First-principles data

amorphous Al2O3 with 7.2 OH per nm², reaction [C3H7O]* + MoO2Cl2 → Cl* + [C3H7O]MoO2Cl at a full inhibitor layer of isopropanol (bound by iPrOH + OH* → C3H7O* + H2O; 3.6 per nm²), less one molecule per cell,, 1.11 nm² cell | r2SCAN+rVV10 (remark: an unconfirmed saddle; one patch of a glass that a learned potential made; the slab has a lower form) | length of the reacting Mo–O bond in the transition-state structure: 1.94 angstrom | length of the reacting Cl–Al bond in the transition-state structure: 2.32 angstrom | length of the reacting Mo–Cl bond in the transition-state structure: 2.63 angstrom | length of the reacting O–Al bond in the transition-state structure: 2.46 angstrom
amorphous SiO2 with 4.1 OH per nm², reaction [C2H5O]* + MoF6 → F* + [C2H5O]MoF5 at a full inhibitor layer of ethanol (bound by EtOH + OH* → C2H5O* + H2O; 3.4 per nm²), 1.45 nm² cell | r2SCAN+rVV10 (remark: one patch of a glass that a learned potential made; the slab has a lower form) | length of the reacting Mo–O bond in the transition-state structure: 1.95 angstrom | length of the reacting F–Si bond in the transition-state structure: 1.70 angstrom | length of the reacting Mo–F bond in the transition-state structure: 2.22 angstrom | length of the reacting O–Si bond in the transition-state structure: 2.25 angstrom